| Crystal | Case | Functional | Remark | Vertical optical ionization energy, electron to the conduction band, initial charge state -2 [eV] |
|---|---|---|---|---|
| monoclinic HfO2 | F_O–H_i complex, 4-coordinate O site, mean O–Hf bond length 2.20 Å, spin-only moments 1 μB (charge -1) and 0 μB (charge -2), charge -1 in a higher-lying local minimum | HISS | it has rearranged away from the named sites; one charge is never the lowest (negative U); such values missed their lab check | 1.66 |